monoclinic HfO2 in P2_1/c, monoclinic, hafnium self-interstitial (Hf_i), charge +1, spin 1/2, about C1 symmetry, nucleus: Hf with 7 O at 2.04 to 2.25 Å, 5.26 Å from the atom with the most spin; HSE06 (remark: hardly checked against measurements for such a metal; the orbital term is left out, and may be large; the isotropic part lacks core polarization); isotropic hyperfine coupling constant of ¹⁷⁷Hf: 13.3 MHz; axial part (A∥ − A_iso)/2 of the ¹⁷⁷Hf hyperfine tensor: 0.48 MHz